Calculations on Cs3PuF7 in No. 8 with r²SCAN yield a volume of 24.3 A^3/atom.